| Compound | Symmetry | System | Functional | Remark | Result |
|---|---|---|---|---|---|
| T-lanthanum copper oxide | I4/mmm | - | r2SCAN linear response | - | width of the magnon spectrum calculated by linear response 502 meV; Curie-Weiss temperature from linear response -209 K; linear-response magnon speed 166.1 km/s; mean-field Néel temperature T_N from linear-response theory 465 K |
| BaNdCuO2(BO3) | P4bm | - | r2SCAN linear response | - | width of the magnon spectrum calculated by linear response 466 meV; Curie-Weiss temperature from linear response -299 K; linear-response magnon speed 143.5 km/s; mean-field Néel temperature T_N from linear-response theory 400 K |
| Mn5TeCl9 | P21212 | transition: Néel | r2SCAN linear response | probably too high | width of the magnon spectrum calculated by linear response 25 meV |